| Compound | Case | Method | Quadrupole coupling eQVzz/h of ⁶⁹Ga [MHz] | Net spin on the atom (in its Voronoi cell) [electrons] |
|---|---|---|---|---|
| GaN | Cd<sub>Ga</sub>-B<sub>Ga</sub> associate, charge 0, spin 1/2, about C1 symmetry, nucleus: Ga with 4 N at 1.91 to 2.04 Å, 2.04 Å from the atom with the most spin | PBEsol on HSE06 geometries | 17.7 | -0.001 |